Calculated properties

## Si–Si bond cleavage in the SiGe cluster model SiH2(OH)-Si(GeH3)3 by OH⁻ in aqueous solution, 3 extra explicit H2O, [etchant] = 1 M, associative pathway
ωB97M-V/C-PCM//B3LYP-D4 results
remark: this method missed its lab check
overall free-energy barrier ΔG‡ (25 °C, largest climb from the reactants or any earlier minimum): 46.6 kJ mol⁻¹
log₁₀(k_TST/s⁻¹) per bond (25 °C, [etchant] = 1 M): 4.6

## H3O⁺-assisted Si–N bond scission by HF in water at a corner Si(NH2)-NH unit of the silicon nitride cage cluster Si4(NH)6 with its remaining corners capped by H, 3 additional explicit water molecules, 1 M preassociated etchant, direct pathway without adduct formation
ωB97M-V/C-PCM//B3LYP-D4 results
remark: this method missed its lab check; ωB97M-V's Si-N barriers are far below those from measured etch rates
overall free-energy barrier ΔG‡ (25 °C, largest climb from the reactants or any earlier minimum): 19.5 kJ mol⁻¹
log10(k_Eyring/s⁻¹) per bond at 25 °C with 1 mol/L pre-associated etchant: 9.4

## aqueous cleavage of the Si-N bond of Si(OPO(OH)2)(OH)2-NHSiH3 (a cluster model of nitride in phosphoric acid) by H3PO4, 3 extra explicit H2O, [etchant] = 1 M, associative pathway
PBE0-D3(BJ)/SMD//B3LYP-D4 results
remark: this method missed its lab check; ωB97M-V's Si-N barriers are far below those from measured etch rates
overall free-energy barrier ΔG‡ (25 °C, largest climb from the reactants or any earlier minimum): 27.7 kJ mol⁻¹
log₁₀(k_TST/s⁻¹) per bond (25 °C, [etchant] = 1 M): 7.9

## aqueous cleavage of the Ge-Si bond of Ge(OSiH3)3-SiH3 (a cluster model of SiGe under its native oxide) by F⁻, microsolvated by 3 extra waters, 1 mol/L etchant, associative route, not the most favorable path found
ωB97M-V/C-PCM//B3LYP-D4 results
remark: this method missed its lab check; rough, as a constrained structure stands in for a saddle; ωB97M-V's barriers for Ge and SiGe are far above those from measured etch rates
overall free-energy barrier ΔG‡ (25 °C, largest climb from the reactants or any earlier minimum): 155.3 kJ mol⁻¹